Computed values

Zr2HfN3 (space group P-3m1, no. 164), (10-10) face, 11.1 Å film by GGA-PBEsol → surface formation energy 2.83 J m-2